First-principles data

[r2SCAN+rVV10] rhombohedral TlAl₅Cr₂O₁₂ in R3̄, #148: modulus of elasticity in shear = 63 GPa, Young's modulus = 148 GPa
[r²SCAN] orthorhombic Pd₂Tl in Pnma, #62: modulus of elasticity in shear = 29 GPa, Young's modulus = 82 GPa
[r²SCAN] tetragonal PaSc in I4₁/amd, #141, spin-restricted: modulus of elasticity in shear = 43 GPa, Young's modulus = 106 GPa
[r²SCAN] tetragonal Ta₄PdSi in P4/mcc, #124, spin-restricted: modulus of elasticity in shear = 81 GPa, Young's modulus = 217 GPa